We ran DFT (r2SCAN) on an O atom (bonded to 1 In and 3 Zn; 2.59 Å from the defect) at an O vacancy holding one H (charge -1; as H on metal; the missing O was bonded to 1 Ga and 3 Zn; nearest metals Zn at 1.7 Å, Ga at 1.8 Å, Zn at 2.1 Å, Zn at 2.1 Å and Ga at 3.4 Å) in amorphous In-Ga-Zn oxide (In:Ga:Zn = 1:3:6) (remark: such values missed their lab check; a learned potential made the glass; it may ionize in a larger cell; metals trap two of the electrons, and in HSE06 such forms are almost never as stable as charge +1) and found that its quadrupole coupling C_Q of ¹⁷O is 2.97 MHz and its field-gradient asymmetry η is 0.47.
When an O atom (bonded to 2 In and 2 Ga; to 2 In and 1 Ga without the defect; 3.20 Å from the defect) at interstitial H (charge -1; as H on metal; nearest metals Ga at 1.8 Å, In at 1.9 Å, Ga at 2.2 Å, Ga at 3.2 Å and Ga at 3.3 Å) in amorphous In-Ga-Zn oxide (In:Ga:Zn = 1:4:1) is calculated with DFT (r2SCAN) (remark: such values missed their lab check; a learned potential made the glass; usually not the lowest form at this charge; includes a lasting rearrangement of the glass), the quadrupole coupling C_Q of ¹⁷O is 2.69 MHz and the field-gradient asymmetry η is 0.33.
When an O atom (bonded to 1 In and 2 Ga; 3.51 Å from the defect) at interstitial H (charge +1; as a hydroxyl; nearest metals In at 2.5 Å, Ga at 2.5 Å, Ga at 2.7 Å, Ga at 3.1 Å and Ga at 3.1 Å) in amorphous In-Ga mixed oxide with a molar In-to-Ga ratio of 1:1 is calculated with LAK on r2SCAN geometries (remark: such values missed their lab check; a learned potential made the glass; includes a lasting rearrangement of the glass; the sign means little, as η is near 1), the quadrupole coupling C_Q of ¹⁷O is 3.60 MHz.
When an O atom (bonded to 2 In, 1 Ga and 1 Zn at 1.98 to 2.11 Å) in amorphous multicomponent oxide with In, Ga and Zn cations in a mole ratio of 3:2:1 (defect-free, quenched sample 8) is calculated with DFT (r2SCAN) (remark: such values missed their lab check; a learned potential made the glass), the quadrupole coupling C_Q of ¹⁷O is 4.28 MHz and the field-gradient asymmetry η is 0.27.
When an O atom (bonded to 3 Zn at 1.82 to 1.91 Å) in amorphous Ga-Zn mixed oxide with a molar Ga-to-Zn ratio of 1:5 (defect-free, quenched sample 7) is calculated with HSE06 on r2SCAN geometries (remark: such values missed their lab check; a learned potential made the glass), the quadrupole coupling C_Q of ¹⁷O is 4.62 MHz.
We ran DFT (r2SCAN) on an O atom (bonded to 2 Ga and 1 Zn; 2.77 Å from the defect) at an O vacancy (charge 0; the missing O was bonded to 2 Ga and 2 Zn; nearest metals Ga at 1.6 Å, Ga at 1.8 Å, Zn at 2.5 Å, Zn at 2.6 Å and Zn at 2.8 Å) in amorphous Ga-Zn oxide (Ga:Zn = 2:1) (remark: such values missed their lab check; a learned potential made the glass) and found that its quadrupole coupling C_Q of ¹⁷O is -3.86 MHz and its field-gradient asymmetry η is 0.52.
We ran LAK on r2SCAN geometries on an O atom (bonded to 3 Ga; 3.79 Å from the defect) at an O vacancy holding one H (charge -1; as H on metal; the missing O was bonded to 1 In and 2 Ga; nearest metals Ga at 1.6 Å, In at 1.7 Å, Ga at 2.1 Å, Ga at 3.2 Å and Ga at 3.8 Å) in amorphous In-Ga mixed oxide with a molar In-to-Ga ratio of 1:2 (remark: such values missed their lab check; a learned potential made the glass; metals trap two of the electrons, and in HSE06 such forms are almost never as stable as charge +1) and found that its quadrupole coupling C_Q of ¹⁷O is 6.18 MHz.
When an O atom (bonded to 1 In and 3 Zn at 1.96 to 2.14 Å) in amorphous In-Zn oxide (In:Zn = 1:5) (defect-free, quenched sample 5) is calculated with DFT (r2SCAN) (remark: such values missed their lab check; a learned potential made the glass), the quadrupole coupling C_Q of ¹⁷O is 1.85 MHz and the field-gradient asymmetry η is 0.60.
When an O atom (bonded to 3 Ga at 1.86 to 1.91 Å) (the lower in coupling of 2 such) in amorphous In-Ga mixed oxide with a molar In-to-Ga ratio of 1:5 (defect-free, quenched sample 8) is calculated with HSE06 on r2SCAN geometries (remark: such values missed their lab check; a learned potential made the glass), the quadrupole coupling C_Q of ¹⁷O is 5.32 MHz.
When an O atom (bonded to 3 In at 2.07 to 2.13 Å) in amorphous In-Ga mixed oxide with a molar In-to-Ga ratio of 2:1 (defect-free, quenched sample 7) is calculated with DFT (r2SCAN) (remark: such values missed their lab check; a learned potential made the glass), the quadrupole coupling C_Q of ¹⁷O is 4.38 MHz and the field-gradient asymmetry η is 0.57.
We ran LAK on r2SCAN geometries on an O atom (bonded to 2 In and 2 Zn; 2.91 Å from the defect) at an O vacancy holding two H (charge +2; as one H on metal and a hydroxyl; the missing O was bonded to 2 In and 2 Zn; nearest metals In at 1.9 Å, Zn at 2.1 Å, Zn at 2.2 Å, Ga at 3.1 Å and In at 3.2 Å) in amorphous multicomponent oxide with In, Ga and Zn cations in a mole ratio of 1:1:4 (remark: such values missed their lab check; a learned potential made the glass) and found that its quadrupole coupling C_Q of ¹⁷O is 3.19 MHz.
When an O atom (bonded to 1 In, 1 Ga and 1 Zn; 1.57 Å from the defect) at interstitial H (charge +1; as a hydroxyl; nearest metals Ga at 2.5 Å, Zn at 2.6 Å, Ga at 2.7 Å, In at 2.7 Å and In at 2.8 Å) in amorphous multicomponent oxide with In, Ga and Zn cations in a mole ratio of 1:1:2 is calculated with HSE06 on r2SCAN geometries (remark: such values missed their lab check; a learned potential made the glass; includes a lasting rearrangement of the glass; the sign means little, as η is near 1), the quadrupole coupling C_Q of ¹⁷O is 3.27 MHz.
We ran HSE06 on r2SCAN geometries on an O atom (bonded to 1 In and 3 Zn; 3.16 Å from the defect) at interstitial H (charge +1; as a hydroxyl; nearest metals Zn at 2.3 Å, In at 2.5 Å, In at 2.6 Å, In at 2.8 Å and In at 2.9 Å) in amorphous In-Zn mixed oxide with a molar In-to-Zn ratio of 1:2 (remark: such values missed their lab check; a learned potential made the glass) and found that its quadrupole coupling C_Q of ¹⁷O is 2.81 MHz.
When an O atom (bonded to 2 Ga and 1 Zn; 3.86 Å from the defect) at an O vacancy holding one H (charge -1; as H on metal; the missing O was bonded to 1 In and 2 Zn; nearest metals Zn at 1.7 Å, Zn at 1.9 Å, In at 2.3 Å, Ga at 3.3 Å and Ga at 3.7 Å) in amorphous multicomponent oxide with In, Ga and Zn cations in a mole ratio of 1:2:1 is calculated with HSE06 on r2SCAN geometries (remark: such values missed their lab check; a learned potential made the glass; metals trap two of the electrons, and in HSE06 such forms are almost never as stable as charge +1), the quadrupole coupling C_Q of ¹⁷O is 5.78 MHz.
When an O atom (bonded to 2 In and 2 Zn; 3.97 Å from the defect) at an O vacancy (charge +2; the missing O was bonded to 3 In and 1 Zn; nearest metals Zn at 2.1 Å, In at 2.5 Å, In at 2.6 Å, In at 2.8 Å and Zn at 3.1 Å) in amorphous multicomponent oxide with In, Ga and Zn cations in a mole ratio of 5:1:3 is calculated with DFT (r2SCAN) (remark: such values missed their lab check; a learned potential made the glass; includes a lasting rearrangement of the glass), the quadrupole coupling C_Q of ¹⁷O is -1.39 MHz and the field-gradient asymmetry η is 0.74.
We ran DFT (r2SCAN) on an O atom (bonded to 1 In, 1 Ga and 2 Zn; 2.81 Å from the defect) at an O vacancy with one H 3.7 Å away (charge +1; as H on metal; the missing O was bonded to 3 In and 2 Zn; the metals nearest to the vacant site are Zn at 2.2 Å, In at 2.2 Å, In at 2.3 Å, In at 2.5 Å and Zn at 2.5 Å) in amorphous multicomponent oxide with In, Ga and Zn cations in a mole ratio of 2:1:3 (remark: such values missed their lab check; a learned potential made the glass) and found that its quadrupole coupling C_Q of ¹⁷O is -2.20 MHz and its field-gradient asymmetry η is 0.71.
When an O atom (bonded to 3 In and 1 Zn; 2.78 Å from the defect) at an O vacancy holding one H (charge +1; as H on metal; the missing O was bonded to 3 In; nearest metals In at 2.0 Å, In at 2.3 Å, In at 2.3 Å, Zn at 3.0 Å and In at 3.4 Å) in amorphous In-Zn mixed oxide with a molar In-to-Zn ratio of 5:1 is calculated with LAK on r2SCAN geometries (remark: such values missed their lab check; a learned potential made the glass), the quadrupole coupling C_Q of ¹⁷O is 2.90 MHz.
We ran LAK on r2SCAN geometries on an O atom (bonded to 2 Ga and 1 Zn; 3.79 Å from the defect) at an O vacancy with one H 2.9 Å away (charge -1; as H on metal; the missing O was bonded to 3 In; the metals nearest to the vacant site are In at 1.9 Å, In at 1.9 Å, In at 2.0 Å, Zn at 2.9 Å and Ga at 3.5 Å) in a-InGaZnO₄ obtained at a quenching rate of 3 K ps⁻¹ (remark: such values missed their lab check; a learned potential made the glass; metals trap two of the electrons, and in HSE06 such forms are almost never as stable as charge +1; includes a lasting rearrangement of the glass) and found that its quadrupole coupling C_Q of ¹⁷O is 2.95 MHz.
When an O atom (bonded to 1 Ga and 3 Zn; 3.85 Å from the defect) at an O vacancy with one H 2.2 Å away (charge -1; as H on metal; the missing O was bonded to 1 Ga and 3 Zn; the metals nearest to the vacant site are Ga at 1.5 Å, Zn at 1.7 Å, Zn at 1.8 Å, Zn at 2.0 Å and Ga at 3.3 Å) in amorphous Ga-Zn mixed oxide with a molar Ga-to-Zn ratio of 1:1 is calculated with DFT (r2SCAN) (remark: such values missed their lab check; a learned potential made the glass; metals trap two of the electrons), the quadrupole coupling C_Q of ¹⁷O is -3.11 MHz and the field-gradient asymmetry η is 0.50.
When an O atom (bonded to 2 In and 2 Zn at 1.99 to 2.14 Å) in amorphous multicomponent oxide with In, Ga and Zn cations in a mole ratio of 3:1:1 (defect-free, quenched sample 7) is calculated with HSE06 on r2SCAN geometries (remark: such values missed their lab check; a learned potential made the glass; the sign means little, as η is near 1), the quadrupole coupling C_Q of ¹⁷O is -2.57 MHz.
When an O atom (bonded to 4 In at 2.09 to 2.41 Å) in amorphous multicomponent oxide with In, Ga and Zn cations in a mole ratio of 4:1:1 (defect-free, quenched sample 6) is calculated with DFT (r2SCAN) (remark: such values missed their lab check; a learned potential made the glass), the quadrupole coupling C_Q of ¹⁷O is -2.44 MHz and the field-gradient asymmetry η is 0.70.
We ran DFT (r2SCAN) on an O atom (bonded to 3 In; to 4 In without the defect; 2.71 Å from the defect) at an O vacancy (charge +2; the missing O was bonded to 4 In; nearest metals In at 2.3 Å, In at 2.5 Å, In at 2.7 Å, In at 2.8 Å and Zn at 3.1 Å) in amorphous In-Zn mixed oxide with a molar In-to-Zn ratio of 1:1 (remark: such values missed their lab check; a learned potential made the glass; includes a lasting rearrangement of the glass) and found that its quadrupole coupling C_Q of ¹⁷O is 5.06 MHz and its field-gradient asymmetry η is 0.07.
When an O atom (bonded to 1 Ga and 3 Zn at 1.91 to 2.09 Å) in amorphous Ga-Zn oxide (Ga:Zn = 1:2) (defect-free, quenched sample 3) is calculated with HSE06 on r2SCAN geometries (remark: such values missed their lab check; a learned potential made the glass), the quadrupole coupling C_Q of ¹⁷O is -3.96 MHz.
We ran LAK on r2SCAN geometries on an O atom (bonded to 3 In and 1 Ga; 2.73 Å from the defect) at an O vacancy with one H 2.0 Å away (charge -1; as H on metal; the missing O was bonded to 3 In; the metals nearest to the vacant site are In at 1.7 Å, In at 1.7 Å, In at 2.2 Å, Ga at 3.6 Å and Ga at 3.6 Å) in amorphous multicomponent oxide with In, Ga and Zn cations in a mole ratio of 3:1:2 (remark: such values missed their lab check; a learned potential made the glass; metals trap two of the electrons, and in HSE06 such forms are almost never as stable as charge +1) and found that its quadrupole coupling C_Q of ¹⁷O is -2.78 MHz.